Calculated properties

We ran r2SCAN meta-GGA on tetragonal ZnLi2SiTe4 (No. 82) and found that its m_h* (harmonic average over directions) is 0.403 m0, its G_VRH is 14.07 GPa, its Young's modulus E in the Hill approximation is 36.56 GPa, its elastic stiffness c11 is 44.12 GPa and its elastic stiffness c12 is 19.15 GPa.
When tetragonal Sr3AsClBr2 (No. 123) (+0.5% equibiaxial strain in (001)) is calculated with DFT (PBEsol), the m_h* (harmonic average over directions) is 0.351 m0, the strain energy is 0.481 meV/atom and the average in-plane normal stress (+ tensile, − compressive) is 0.436 GPa.
When corundum-type Ta2Mg4O9 (+3% equibiaxial strain in (11-20)) is calculated with DFT (PBEsol), the m_h* (harmonic average over directions) is 1.168 m0, the strain energy is 15.90 meV/atom and the average in-plane normal stress (+ tensile, − compressive) is 7.838 GPa.
When trigonal Al6Se5S (No. 156) is calculated with DFT-LDA, the m_h* (harmonic average over directions) is 0.576 m0.
When trigonal ordered Ga0.5Al0.5P0.25As0.75 (No. 156) (+2% [0001] uniaxial strain, lateral dimensions fixed) is calculated with r2SCAN meta-GGA, the m_h* (harmonic average over directions) is 0.221 m0, the strain energy is 4.548 meV/atom and the uniaxial stress (tension positive) is 3.228 GPa.
We ran DFT-LDA on TiRuAl2 (F-43m) (+2.25% biaxial strain in the (111) plane, other dimensions held) (remark: doubtful: the gap is so narrow that the bands may be inverted) and found that its m_h* (harmonic average over directions) is 0.635 m0.
We ran r2SCAN meta-GGA on trigonal Al5InAs3P3 (No. 156) (-2.25% strain applied along the [11-20] axis) and found that its m_h* (harmonic average over directions) is 0.315 m0, its strain energy is 4.396 meV/atom and its uniaxial stress (tension positive) is -2.801 GPa.
We ran vdW-DF2 on triclinic C10H18Br2N4S2Sn (No. 2) (-2.4% strain applied along the [010] axis) (remark: doubtful: the cells may differ in a second way, such as a distortion that only some of them made, so their differences needn't come from the stated change) and found that its m_h* (harmonic average over directions) is 3.896 m0.
When HgMg3S4 (R3m) is calculated with WC, the m_h* (harmonic average over directions) is 0.418 m0.
When trigonal NiMnS2O8 (No. 164) is calculated with mTASK (remark: doubtful), the m_h* (harmonic average over directions) is 2.513 m0.
When rhombohedral LaClAt2 (No. 160) is calculated with WC, the m_h* (harmonic average over directions) is 0.537 m0.
We ran DFT (PBEsol) on Ba2In2O5 (Ima2) (-1% uniaxial strain along [010]) (remark: doubtful) and found that its m_h* (harmonic average over directions) is 0.697 m0.
We ran TM on monoclinic C7H8N4S (No. 4) and found that its m_h* (harmonic average over directions) is 4.686 m0.
We ran DFT (PBEsol) on CsLi2I3 (P-4m2) (remark: doubtful) and found that its m_h* (harmonic average over directions) is 1.302 m0.
When pyrite TiO2 is calculated with r2SCAN meta-GGA, the m_h* (harmonic average over directions) is 0.800 m0 and the median optical excitation energy is 4.550 eV. As measured, TiO2 (anatase, I41/amd) has a hole mass of 0.8 m_e (298 K).
When rhombohedral OsCsF6 (No. 166) (-0.5% strain applied along the [1-100] axis) is calculated with OFR2 (remark: doubtful), the m_h* (harmonic average over directions) is 8.992 m0.
When cristobalite-type PNO (No. 24) is calculated with r²SCAN-L, the m_h* (harmonic average over directions) is 2.125 m0.
When 2H-AlAgO2 (+4.5% [0001]/[11-20] shear strain) is calculated with AM05 (remark: doubtful), the m_h* (harmonic average over directions) is 6.346 m0.
We ran r²SCAN+rVV10 on SbOBr (P4/nmm) and found that its m_h* (harmonic average over directions) is 0.722 m0.
When AlN (+4.5% [1-100]/[11-20] shear strain) is calculated with PBEsol+D3(BJ) (remark: doubtful: the result may have an error that comes from the set-up or the analysis), the m_h* (harmonic average over directions) is 0.712 m0.
We ran TASK on chalcopyrite CdSnP2 (I-42d) and found that its m_h* (harmonic average over directions) is 0.222 m0.
When rhombohedral SnBaO3 (No. 148) (at 10 gigapascals) is calculated with DFT (PBEsol) (remark: doubtful), the m_h* (harmonic average over directions) is 1.803 m0.
When rhombohedral ordered Mg0.375Hg0.625S (No. 160) (at 1 gigapascals) is calculated with r2SCAN meta-GGA, the m_h* (harmonic average over directions) is 0.382 m0.
When tetragonal HfTl2MgTe4 (No. 125) is calculated with r2SCAN meta-GGA, the m_h* (harmonic average over directions) is 0.707 m0 and the energy relative to the ordered I-42m structure is 4.166 meV/atom.